Calculated properties

PET-OMat-S (machine-learned potential) run on MgY4Te5 [#87] finished: bulk modulus = 54 GPa
PBEsol run on Sc3Ni4Ge2Si2 [Immm] finished: bulk modulus = 147 GPa
PBEsol run on Na6MgSn2 [#12] finished: bulk modulus = 16 GPa
EAM (force field) run on Ti4Fe5Al [P4/mmm] finished: bulk modulus = 120 GPa
MACE-MPA-0 (machine-learned potential) run on SrRh2Zn2 [#139] finished: bulk modulus = 72 GPa
PBEsol run on SnSi3Ge4C8 [#42] finished: bulk modulus = 191 GPa
PET-OMat-S (machine-learned potential) run on Mo2Cr3C2 [C2/m] finished: bulk modulus = 298 GPa
MACE-MPA-0 (machine-learned potential) run on WRu2Ir [#63] finished: bulk modulus = 387 GPa
rVV10 run on SnAt2 [#12] finished: bulk modulus = 18 GPa
MACE-MPA-0 (machine-learned potential) run on MgCd2SSe2 [#36] finished: bulk modulus = 44 GPa
MACE-MPA-0 (machine-learned potential) run on ZnInGaSnN4 [#6] finished: bulk modulus = 126 GPa
PET-MAD-S 1.6 (machine-learned potential) run on Sc3Te4 [#12] finished: bulk modulus = 48 GPa
PBEsol run on Ti2In2N [R-3m] finished: bulk modulus = 113 GPa
PBEsol run on Cs2BiF6 [#225] finished: bulk modulus = 12 GPa
SOGGA run on CsRbNiCl5 [#44] finished: bulk modulus = 12 GPa
PET-OMat-S (machine-learned potential) run on Cs3RbMg4P4 [#107] finished: bulk modulus = 22 GPa
PET-OMAD-S (machine-learned potential) run on Ag7Cu3 [#38] finished: bulk modulus = 123 GPa
PET-OMat-S (machine-learned potential) run on Ca2H3Cl [#164] finished: bulk modulus = 43 GPa
PBEsol run on HfNbTi3C5 [I4mm] finished: bulk modulus = 271 GPa
PBEsol run on Mn4FeNi5 [P4/mmm] finished: bulk modulus = 178 GPa
PET-MAD-S 1.6 (machine-learned potential) run on CuIr3In8 [#221] finished: bulk modulus = 100 GPa
PBEsol run on CsRb2Ag3Bi2 [#166] finished: bulk modulus = 18 GPa
PBEsol run on SnPbTi2O6 [#107] finished: bulk modulus = 73 GPa
PBEsol run on TiVC2 [P63/mmc] finished: bulk modulus = 295 GPa
PET-OMat-S (machine-learned potential) run on TiTaMo2 [#99] finished: bulk modulus = 187 GPa
PBEsol run on CaCu3Si2Ge2O12 [#12] finished: bulk modulus = 238 GPa
PBEsol run on BaMnWO6 [P312] finished: bulk modulus = 102 GPa
SevenNet-0 (machine-learned potential) run on Cd2HgZn2S5 [Cm] finished: bulk modulus = 57 GPa
MACE-MPA-0 (machine-learned potential) run on CdAl4As4Se [#160] finished: bulk modulus = 72 GPa
r2SCAN run on Ru5Co3 [P3m1] (remark: doubtful) finished: bulk modulus = 274 GPa
SevenNet-l3i5 (machine-learned potential) run on Ag8Ga [#139] finished: bulk modulus = 86 GPa
PET-OMat-S (machine-learned potential) run on Sr2TiNbB8 [Immm] finished: bulk modulus = 169 GPa